Simulation summary

* Cl substituting for Al at the coincidence interface of Al3Sc(111) with Ta-terminated WC-type TaN(0001), one solute atom per 0.87 nm², matched at 1:4 surface cells, rotated by 0°, TaN strained by -1.6% and -1.6%: r2SCAN (remark: not checked against measurements; an idealized interface, with no sites tried inside the TaN; the host has moments that may be an artifact; the conductor would break within itself first) free-surface segregation energy from a substitutional site in bulk Al3Sc (negative if bound), solute on the Al3Sc fracture surface -3.37 eV
* substitutional S on the Al site at the Al3Sc(111)/Ti(0001) coincidence interface, interfacial solute density of one atom per 0.87 nm², 1:4 surface cells in coincidence at 0°, titanium layer strained by -1.6% and -1.6%: r2SCAN (remark: not checked against measurements; an idealized interface, with no sites tried inside the Ti; the conductor would break within itself first) free-surface segregation energy from a substitutional site in bulk Al3Sc (negative if bound) (solute on the Ti fracture surface) -3.05 eV